First-principles data

Compound, Case, Method, Remark, Result
bond-switching model of amorphous SiO2 at normal density, "one HCl molecule, at one cell's lowest site, centred 2.74 Å from the nearest atom of the undisturbed glass, closest contact H to O 1.74 Å, at rest", r2SCAN+rVV10, the glass is a bond-switching model, rigid-host harmonic ω_max of the guest 2630 cm^-1; 2nd highest harmonic frequency of the guest (host atoms fixed) 570 cm^-1; 3rd largest harmonic wavenumber of the guest species with the host immobilized 420 cm^-1; 4th highest guest harmonic frequency in the frozen-host approximation 160 cm^-1; 5th highest guest harmonic frequency in the frozen-host approximation 100 cm^-1; 6th highest guest harmonic frequency in the frozen-host approximation 60 cm^-1
amorphous phase of GeS2, "one NH3 molecule, at one cell's bottleneck, centred 2.67 Å from the nearest atom of the undisturbed glass, closest contact H to S 2.60 Å, at the transition state", r2SCAN+rVV10, "a learned potential made the glass; one of the path's saddles is unconfirmed, so the barrier may be too low; a lower path may be missing", rigid-host harmonic ω_max of the guest 3560 cm^-1; 2nd highest harmonic frequency of the guest (host atoms fixed) 3550 cm^-1; 3rd largest harmonic wavenumber of the guest species with the host immobilized 3430 cm^-1; 4th highest guest harmonic frequency in the frozen-host approximation 1640 cm^-1; 5th highest guest harmonic frequency in the frozen-host approximation 1620 cm^-1; 6th highest guest harmonic frequency in the frozen-host approximation 1030 cm^-1
borosilicate glass with four B to 15 Si (modelled as Si30B8O72), "one CO2 molecule, at one cell's lowest site, centred 3.32 Å from the nearest atom of the undisturbed glass, closest contact O to O 3.08 Å, at rest", r2SCAN+rVV10, the glass is a bond-switching model, 7th highest guest harmonic frequency in the frozen-host approximation 60 cm^-1; 8th highest guest harmonic frequency in the frozen-host approximation 50 cm^-1